Computed values

According to rev-vdW-DF2, CO* → C* + O* on Mo(110) has a C-O bond length in the transition state (breaking bond) of 1.88 Å, a magnitude of the imaginary vibrational wavenumber at the saddle point, slab kept rigid of 526 cm-1, a q_Bader(ads) at the TS of -1.66 e and a zero-point energy correction to the forward activation energy of -0.05 eV.

According to rev-vdW-DF2, the reaction OC(O)C(O)CC(O)O* → OC(O)CC(O)CO* + O* on Cu(111) (remark: a lower path, on which other bonds change too, may exist) has a C-O bond length in the transition state (breaking bond) of 2.28 Å, a magnitude of the imaginary vibrational wavenumber at the saddle point, slab kept rigid of 181 cm-1, a q_Bader(ads) at the TS of -2.11 e and a zero-point energy correction to the forward activation energy of -0.05 eV.